{"compound": "Co3 Ni5", "space_group": "P4/mmm", "method": "EAM (force field)", "remark": "without LO-TO splitting", "highest phonon wavenumber at q = 0 (without LO–TO splitting) [cm-1]": 318}
{"compound": "Hf2 O8 Si1 Sn1", "space_group": "Imm2", "method": "r2SCAN meta-GGA", "directionally averaged hole effective mass (harmonic mean) [m_e]": 1.694}